Computed values

Calculations on a neutral Cu-on-Ir antisite in IrCo3Ag3Cu (P-4m2) (32-atom cell) with r2SCAN meta-GGA yield a density of states within about 0.4 eV of the Fermi level of 0.633 states/eV per atom, a spin polarisation near the Fermi level of -59.58 %, a net spin moment of the cell of 26.04 μB and a largest spin moment on one atom of 2.085 μB.

With r2SCAN+SOC, we obtain for W on the Ti site (site 3 of 3) in titanium boride (Ti5B6) (Cmmm, orthorhombic) (site fraction 1/20) (remark: doubtful: the average over energy may be far from the value at the Fermi level itself, and can even change the other way) a density of states within about 0.4 eV of the Fermi level of 0.393 states/eV per atom.

Calculations on neutral interstitial C in CsCl-type NpAs (simulation box of 32 atoms) with DFT (PBEsol) yield a density of states within about 0.4 eV of the Fermi level of 2.367 states/eV per atom, a spin polarisation near the Fermi level of 89.11 %, a net spin moment of the cell of 62.01 μB and a largest spin moment on one atom of 3.530 μB.

Calculations on the W-Pt-In compound WPt9In2 (P4/mmm, tetragonal) with DFT (PBEsol) yield a density of states within about 0.4 eV of the Fermi level of 0.522 states/eV per atom.